Computed values

At the r2SCAN meta-GGA level, Zn3CrN4 in Pmn2_1 shows a per-atom electron population of the occupied Zn(3d) states of 9.9, a Zn 3d-band center vs. VBM (occupied states) of -5.85 eV, a per-atom electron population of the occupied Cr(3d) states of 4.2, a Cr 3d-band center vs. VBM (occupied states) of -3.68 eV, a per-atom electron population of the occupied N(2p) states of 4.4 and a N 2p-band center vs. VBM (occupied states) of -3.15 eV.
At the r2SCAN meta-GGA level, bcc iron shows an absorption cross section per particle volume (C_abs/V) for a small sphere immersed in water, 400 to 700 nm of 15 μm²/μm³ and an absorption cross section per particle volume (C_abs/V) for a small sphere immersed in water, 700 to 1350 nm of 7.2 μm²/μm³.
According to r2SCAN meta-GGA, Ni2IrSn in P4/mmm has a compression modulus of 210 GPa.
At the r2SCAN meta-GGA level, La2SnO2Se3 in Pnma shows an average QTAIM atomic volume of La of 19.9 Å3, an average QTAIM atomic volume of Sn of 18.5 Å3, an average QTAIM atomic volume of O of 13.4 Å3 and an average QTAIM atomic volume of Se of 31.5 Å3.
At the r2SCAN meta-GGA level, NiPt3Ga in Cmcm shows a volume per atom of 14.1 Å^3/atom.
According to r2SCAN meta-GGA, Sr9Tl4H in I4/m has a density of states at the Fermi level of 0.97 per eV per atom.
At the r2SCAN meta-GGA level, BaPtCuAl in R3m shows a modulus of rigidity (G) of 23.5 GPa, a modulus of elasticity in tension of 63.0 GPa, a Poisson's ratio of 0.34, a crystallographic density D_x of 7.48 g/cc, a K of 63.3 GPa and an A^U of 1.8.
According to r2SCAN meta-GGA, Fe4NiPt3 in C2/m has a net spin moment of 1.79 μB per atom.
According to r2SCAN meta-GGA, Sc4TiO4Se4 in C2/m has a principal EFG component V_zz at the Ti site of -8.04 ×10²¹ V/m², an electric field gradient asymmetry η at the titanium nucleus of 0.31, a Ti quadrupolar coupling constant C_Q (absolute value) of 48.0 MHz and a max. NQR freq. (Ti) of 10.2 MHz.
At the r2SCAN meta-GGA level, GdMn2Ge2 in I4/mmm shows a relative change in magnetic moment per unit volumetric strain, (dM/M)/(dV/V) of 0.37 and a K of 82.0 GPa.
According to r2SCAN meta-GGA, CaPt4Tl in F-43m has a density of states at the Fermi level of 0.29 per eV per atom.
At the r2SCAN+U level, Rb2SrPuBr8 in P-1 shows a minimum plutonium–bromine bond distance d_min of 2.74 Å, a minimum strontium–bromine bond distance d_min of 2.97 Å and a minimum rubidium–bromine bond distance d_min of 3.35 Å.
At the r2SCAN+rVV10 level, Er2SiBr2 in P-3m1 shows a volume per atom of 27.6 Å^3/atom.
According to r2SCAN meta-GGA, Ba2Mg12Zn5 in R-3m has a hyperbolic bandwidth of 0.00 eV and a mean interband ε″ (800–2500 nm) of 54.
At the r2SCAN meta-GGA level, Sc3Mg2Ru in Cmmm shows a volume per atom of 20.9 Å^3/atom.
At the r2SCAN meta-GGA level, WCrNi14 in P4/mmm shows a free-carrier plasma frequency of 3.06 eV, an RMS Fermi velocity of 1.83 ×10⁵ m/s, a resistivity–mean free path product (ρλ) of 12.8 ×10⁻¹⁶ Ω m², a lowest plasma frequency ω_p of 2.34 eV, a largest principal value of ω_p of 3.37 eV and a best-axis ρλ of 11.1 ×10⁻¹⁶ Ω m².
At the r2SCAN meta-GGA level, Ca3Rh2As4 in C2/m shows a Re(ε) at 633 nm of -0.66 and an imaginary part of the dielectric function at 633 nm of 14.
According to r2SCAN meta-GGA, Hf4MnIr3 in I4/mmm has a free-carrier plasma frequency of 3.95 eV, an RMS Fermi velocity of 4.80 ×10⁵ m/s, a resistivity–mean free path product (ρλ) of 15.7 ×10⁻¹⁶ Ω m², a lowest plasma frequency ω_p of 3.60 eV, a largest principal value of ω_p of 4.57 eV and a best-axis ρλ of 11.2 ×10⁻¹⁶ Ω m².
At the r2SCAN meta-GGA level, Sr2Ga3Si in Fmmm shows a minimum gallium–silicon bond distance d_min of 2.44 Å and a minimum strontium–gallium bond distance d_min of 3.39 Å.
According to r2SCAN meta-GGA, Y2PtAuAl4 in Amm2 has an average Y Bader charge of 1.64 e, an average Pt Bader charge of -3.91 e, an average Au Bader charge of -3.39 e and an average Al Bader charge of 1.01 e.
According to r2SCAN+U, NaUI4Cl2 in C2 has an E_f of -1.32 eV per atom.
According to r2SCAN meta-GGA, Y2Ni4Ga3Al in P-4m2 has a net spin moment of 0.00 μB per atom.
According to r2SCAN meta-GGA, Ta6Ru5Rh in C2/m has a N_5d(E_F) of Ta in states/(eV·Ta atom) of 0.47, a N_4d(E_F) of Ru in states/(eV·Ru atom) of 0.34 and a N_4d(E_F) of Rh in states/(eV·Rh atom) of 0.40.
At the r2SCAN meta-GGA level, BaCa2ZnF8 in P-1 shows an energy offset between the first and second valence bands of 0.68 eV.